1. GaS, 4 layers, AbbA CaaC BccB CbbC stacking order, sites lettered from the bottom, anions in capitals: HSE06-D3(BJ) on r2SCAN+rVV10 geometries (remark: not checked against measurements) electrostatic potential step (vacuum above minus below) 14.2 mV, out-of-plane 2D polarization (positive upward) 0.126 pC/m